Simulation summary

When HfCl4 adsorbed on a full inhibitor layer of 1,2,4-triazole (bound by triazole + OH* → C2H2N3* + H2O; 4.2 per nm²), less one molecule per cell, on amorphous HfO₂ surface bearing 6.7 OH groups per nm² (1.19 nm² periodic slab model) is calculated with HSE06-D3(BJ)//r²SCAN+rVV10 (remark: not checked against measurements; one patch of a glass that a learned potential made; the adsorbed precursor has a lower state, perhaps behind a barrier), the molecular adsorption energy (negative if bound) is -1.53 eV.